Calculated properties

[r²SCAN+rVV10 shifted to the HSE06 gap] RbLiPbCl6 (space group #149): ordinary-ray index of refraction at a wavelength of 589 nm = 1.88, RI at 589 nm (along c) = 1.81
[r²SCAN+rVV10 shifted to the HSE06 gap] LaSbS2Br2 (space group #14): refractive index for 589 nm light polarised parallel to the b-axis = 2.52, refractive index at 589 nm at 5° to the c axis = 2.53, 589 nm index of refraction with vibration direction approximately normal to (100) = 2.59
[r²SCAN+rVV10 shifted to the HSE06 gap] barium tetrathiophosphate (Ba3P2S8) (space group #166): ordinary-ray index of refraction at a wavelength of 589 nm = 2.40, RI at 589 nm (along c) = 2.36
[r²SCAN+rVV10 shifted to the HSE06 gap] NdYBr5 (space group #11): refractive index at 589 nm for light polarized at 20° to a = 1.87, refractive index for 589 nm light polarised parallel to the b-axis = 2.14, refractive index at 589 nm at 20° to the c axis = 2.30
[r²SCAN shifted to the HSE06 gap + spin-orbit coupling] ZnBeTe2 (space group #115): ordinary-ray index of refraction at a wavelength of 589 nm = 2.88, RI at 589 nm (along c) = 2.90
[r²SCAN shifted to the HSE06 gap + spin-orbit coupling] LaNpO4(OH)2 (space group #2): refractive index at 589 nm at 60° to the c axis = 1.83, refractive index at 589 nm for light polarized at 26° to a = 2.09, refractive index at 589 nm at 53° to the c axis = 2.12
[r²SCAN shifted to the HSE06 gap] Pu2O5 (space group #15): refractive index at 589 nm at 14° to the c axis = 2.25, refractive index at 589 nm for light polarized at 39° to a = 2.27, refractive index for 589 nm light polarised parallel to the b-axis = 2.32
[r²SCAN shifted to the HSE06 gap] LiBi(BO3)2 (space group #148): ordinary-ray index of refraction at a wavelength of 589 nm = 2.15, RI at 589 nm (along c) = 1.90